Calculated properties

Al4 Ca1 Pb1 Se8 (P422, no. 89) was studied in PET-MAD-S 1.6 (machine-learned potential), where its VRH shear modulus G equals 20.47 GPa, its Young's modulus (Voigt–Reuss–Hill average) equals 51.89 GPa, its C11 equals 50.93 GPa, its C12 equals 29.09 GPa, its C13 equals 19.82 GPa and its C33 equals 105.0 GPa.

Ge1 N8 Si2 Sn3 (C2, no. 5) ((001) plane strained biaxially by +1.5%) was studied in SevenNet-l3i5 (machine-learned potential), where its V/N equals 13.1 Å^3/atom.

Within GGA-PBE, Hf1 O4 Zr1 (Pc, no. 7) ((001) plane strained biaxially by -1.6%) is found to have a theoretical band-gap energy of 4.01 eV.

C2 Co3 Ni1 (Pm, no. 6) ((001) plane strained biaxially by -1.2%) was studied in SCAN, where its theoretical band-gap energy equals 0.00 eV.

O2 W1 (Pa3̄, no. 205) was studied in r²SCAN, where its density of states within about 0.4 eV of the Fermi energy equals 1.002 states/eV per atom.

In1 Li1 O4 Sn1 (Pmc2₁, no. 26) was studied in MACE-MPA-0 (machine-learned potential), where its enthalpy of formation equals -1.72 eV per atom.

Ce1 Hf3 Si4 (Pm, no. 6) (-1% uniaxial strain parallel to [100]) was studied in r²SCAN, where its longest center-to-vertex distance in the Ce coordination polyhedron equals 3.052 Å and its average lateral strain equals 0.260 %.

Within GGA-PBE, a two-dimensional (2D) nanosheet of Ge1 Se1 (biaxially strained in plane by +0.75%) is found to have an electron affinity χ of 3.43 eV.

K1 Ni1 O6 Si2 (C2/c, no. 15) was studied in r²SCAN, where its net magnetic moment μ equals 0.16 Bohr magnetons per atom.

Within GGA-PBEsol, VPO3 (R3m) (remark: not the ground state) is found to have a V/N of 12.4 Å^3/atom.

As1 B2 Sb1 (P4̄m2, no. 115) (under biaxial strain of +2% in the (001) plane, other dimensions fixed) was studied in r²SCAN (remark: without LO-TO splitting), where its maximum zone-center phonon frequency (no LO-TO splitting) equals 650 cm⁻¹.

Within GGA-PBEsol, As4 Cs1 Fe4 Sr1 (C2/m, no. 12) is found to have a V/N of 19.4 Å^3/atom.